Simulation summary

Compound & Symmetry & Case & Theory & Remark & Result \\
\hline
Sr2MnWO6 & P21/c & +0.8% biaxial strain in the (100) plane & HSE06 & not the ground state & calculated band gap 2.63 eV \\
Y3Co7Pt2 & R-3m & - & SevenNet-0 (machine-learned potential) & - & shear modulus (Hill average) 28.27 GPa; Young's modulus (Hill average) 78.75 GPa; elastic constant C11 164.5 GPa; elastic constant C12 128.6 GPa; elastic constant C13 83.51 GPa; elastic constant C33 186.5 GPa \\
KLaTi2O6 & Amm2 & - & BLYP & - & electron effective mass 0.62 electron masses \\
rhombohedral TiSHCl & R3m & biaxially strained by +1.6% in the (0001) plane & B1WC & - & calculated band gap 2.18 eV \\